Calculated properties

- tetragonal SnSi₆C₇ (I4̄m2): GFN1-xTB (tight binding) calculated band gap 1.82 eV
- trigonal Sn₄C₃Ge (P3m1), under biaxial strain of +1.5% in the (112̄0) plane: r²SCAN calculated band gap 0.00 eV
- rock-salt calcium selenide (Fm3̄m), +2.25% shear deformation between [001] and [110]: B3PW91 calculated band gap 3.34 eV [expt.: unstrained CaSe (NaCl type, Fm-3m): band gap = 3.85 eV (single crystal, 2 K, indirect, X conduction band to Gamma valence band)]
- trigonal Al₅In₃N₈ (P3m1), uniaxially strained by +1.5% along [0001]: PBE+D3 calculated band gap 0.46 eV